Simulation summary

Compound	Symmetry	Method	Result
Li4Zn2SiGeO8	Pm	PBEsol	average nearest-neighbor distance at the 4-coordinate Zn site 1.971 Å
Sr2NbSnO6	P4/mmm, #123	AM05	mean density of states in a window of roughly ±0.2 eV centred on EF 0.406 states/eV per atom